{"compound": "Au2 Cu1 Nb3 Zn6", "space_group": "Cmmm, #65", "system": "ε_[010] = -3.6%, uniaxial", "method": "vdW-DF-cx", "density of states within about 0.4 eV of the Fermi energy [states/eV per atom]": 0.424, "σ (uniaxial, tension positive) [GPa]": -3.306}
{"compound": "Y5N", "space_group": "C2/m", "method": "r2SCAN", "density of states within about 0.4 eV of the Fermi energy [states/eV per atom]": 1.077}
{"compound": "Al3 Fe1 Zr2", "space_group": "R-3m, #166", "method": "PBEsol", "density of states within about 0.4 eV of the Fermi energy [states/eV per atom]": 0.951, "spin polarization ratio near the Fermi energy [%]": -8.64, "maximum local spin moment [Bohr magnetons]": 1.750}
{"compound": "Co6 Ge1 Si1", "space_group": "Fm-3m, #225", "method": "PBEsol", "density of states within about 0.4 eV of the Fermi energy [states/eV per atom]": 1.528, "spin polarization ratio near the Fermi energy [%]": -31.09, "Voigt–Reuss–Hill shear modulus [GPa]": 122.5, "Hill Young's modulus EH [GPa]": 315.8, "ω_max(Γ) of the simulation cell [cm^-1]": 339.0, "maximum local spin moment [Bohr magnetons]": 0.449}
{"compound": "Al3 Ca2 Ga1 La2 Si4", "space_group": "Cm, #8", "method": "r2SCAN", "density of states within about 0.4 eV of the Fermi energy [states/eV per atom]": 0.406, "ω_max(Γ) of the simulation cell [cm^-1]": 459.2, "formation energy referenced to the P-3m1 phases of CaLaAl2Si2 and CaLaGa2Si2 [meV/atom]": 0.883}
{"compound": "LaPtSi", "space_group": "Fdd2", "method": "SCAN+rVV10", "density of states within about 0.4 eV of the Fermi energy [states/eV per atom]": 0.628}
{"compound": "Hf1 Mn1 V2", "space_group": "Immm, #71", "method": "HSEsol", "density of states within about 0.4 eV of the Fermi energy [states/eV per atom]": 0.667}
{"compound": "Ru2PtAl3", "space_group": "P2/m", "method": "rev-vdW-DF2", "density of states within about 0.4 eV of the Fermi energy [states/eV per atom]": 0.363}
{"compound": "Ge3 Pb1 Si1 Sn7", "space_group": "P3m1, #156", "system": "under 1.5 GPa", "method": "r2SCAN+SOC", "density of states within about 0.4 eV of the Fermi energy [states/eV per atom]": 0.065}
{"compound": "N3 Ta1 V1 Zr1", "space_group": "P3, #143", "method": "HISS+SOC", "density of states within about 0.4 eV of the Fermi energy [states/eV per atom]": 0.216}
{"compound": "Al4 Ba2 Ga3 In1 Sr2", "space_group": "I4mm, #107", "system": "applied [110]–[001] shear of +4.5%", "method": "PBEsol", "density of states within about 0.4 eV of the Fermi energy [states/eV per atom]": 0.366, "strain energy per atom [meV/atom]": 4.156, "shear stress τ [GPa]": 1.099}
{"compound": "Mo2 Si8 Ta1 W1", "space_group": "Pmmm, #47", "method": "HSEsol", "density of states within about 0.4 eV of the Fermi energy [states/eV per atom]": 0.168}
{"compound": "As3 B2 Ga1 In1 Sb1", "space_group": "Cm, #8", "method": "SCAN", "density of states within about 0.4 eV of the Fermi energy [states/eV per atom]": 0.063}
{"compound": "O12 Ta2 Y5", "space_group": "C2/m, #12", "method": "r2SCAN", "remark": "doubtful: a missing or small moment may come from starting with too little spin, or none", "density of states within about 0.4 eV of the Fermi energy [states/eV per atom]": 0.067}
{"compound": "Sr4NiPtCu2P4", "space_group": "Imm2", "system": "-2% biaxial strain in the (001) plane", "method": "r2SCAN", "density of states within about 0.4 eV of the Fermi energy [states/eV per atom]": 0.318, "strain energy per atom [meV/atom]": 8.186, "mean in-plane stress σ∥ (positive = tensile) [GPa]": -3.234}
{"compound": "O6 Pd2 Pt1 Rh3", "space_group": "C2/m, #12", "method": "mBEEF", "density of states within about 0.4 eV of the Fermi energy [states/eV per atom]": 0.143}
{"compound": "Hf1 In6 Mg2 Zr3", "space_group": "I4mm, #107", "system": "under 4.5 GPa", "method": "r2SCAN+SOC", "density of states within about 0.4 eV of the Fermi energy [states/eV per atom]": 0.469}
{"compound": "Ca3 Cu1 Mn1 O5", "space_group": "Imm2, #44", "method": "HSE06", "density of states within about 0.4 eV of the Fermi energy [states/eV per atom]": 0.052, "spin polarization ratio near the Fermi energy [%]": -96.05, "maximum local spin moment [Bohr magnetons]": 2.996, "formation energy referenced to the Immm phases of Ca3Cu2O5 and Ca3Mn2O5 [meV/atom]": -58.08}
{"compound": "Nb4S3Se5", "space_group": "P3m1", "system": "+2.4% uniaxial strain along [1-100], other dimensions held", "method": "rVV10", "density of states within about 0.4 eV of the Fermi energy [states/eV per atom]": 0.754, "strain energy per atom [meV/atom]": 5.630, "σ (uniaxial, tension positive) [GPa]": 3.210}
{"compound": "Ti2Rh4SiGe", "space_group": "Cmmm", "method": "OFR2", "density of states within about 0.4 eV of the Fermi energy [states/eV per atom]": 0.479}
{"compound": "Ti1 V10 Zr1", "space_group": "C2/m, #12", "method": "r2SCAN+SOC", "density of states within about 0.4 eV of the Fermi energy [states/eV per atom]": 1.573}
{"compound": "Ba1 Gd2 O3", "space_group": "C2/m, #12", "method": "HSE06", "density of states within about 0.4 eV of the Fermi energy [states/eV per atom]": 0.292, "maximum local spin moment [Bohr magnetons]": 7.012}
{"compound": "Ag2 Ni1 Pd2", "space_group": "P2/m, #10", "method": "AM05+SOC", "density of states within about 0.4 eV of the Fermi energy [states/eV per atom]": 0.964, "maximum local spin moment [Bohr magnetons]": 0.609, "maximum absolute local orbital moment [Bohr magnetons]": 0.092}
{"compound": "Ge1 Mo4 Sc4 Sn3", "space_group": "I4mm, #107", "system": "at the lattice parameters of Sc4Nb4Sn3Ge", "method": "HSE12s+SOC", "density of states within about 0.4 eV of the Fermi energy [states/eV per atom]": 0.705}